tetragonal Ga2Ni2Ba(100) slab in I4/mmm, no. 139, film 10.4 angstroms in thickness / PBEsol / theoretical E_g 0.00 eV
orthorhombic AlScSe2Te in Imm2, no. 44 / HISS / theoretical E_g 1.68 eV
monoclinic W2Sc2C3 in C2/m, no. 12 / vdW-DF3-opt1 / theoretical E_g 0.00 eV
bcc Ta / HSEsol / theoretical E_g 0.00 eV; vs expt.: band gap 0 eV (a metal, no gap)
tetragonal Co4W2Nb5Ti in I4/mmm, no. 139 / HSEsol / theoretical E_g 0.00 eV
tetragonal Cu5Pt4(100) slab in I4/mmm, no. 139, film 15.8 angstroms in thickness / HSE06 / theoretical E_g 0.00 eV
D022 Ni3W(100) slab, film 3.5 angstroms in thickness / HSE06 / theoretical E_g 0.00 eV
orthorhombic BaAsF in Cmcm, no. 63 / HSE06 / theoretical E_g 0.00 eV
orthorhombic SnInAu2(100) slab in Pmmn, no. 59, film 8.5 angstroms in thickness / HSEsol / theoretical E_g 0.00 eV
Zr3S5Te in R3 / rev-vdW-DF2 / theoretical E_g 0.51 eV
tetragonal PdRuTi4(101) slab in P4/mmm, no. 123, film 11.7 angstroms in thickness / r2SCAN / theoretical E_g 0.00 eV
cubic Zr2C(001) slab, film 4.7 angstroms in thickness / vdW-DF3-opt1 (remark: doubtful: the gap is so narrow that the bands may be crossed or inverted) / theoretical E_g 0.05 eV
orthorhombic CdBa2P2(100) slab in Cmc21, no. 36, film 8.9 angstroms in thickness / HSE06 / theoretical E_g 1.17 eV
orthorhombic MoYO3(100) slab in Pnma, no. 62, film 11.8 angstroms in thickness / HSE06 (remark: not the ground state) / theoretical E_g 1.21 eV
triclinic Cd3Zn3S4Se2 in P1, no. 1 / sX-LDA / theoretical E_g 1.83 eV
monoclinic ordered Ba0.25Sr0.75PtTe in C2/m, no. 12 / PBEsol / theoretical E_g 0.00 eV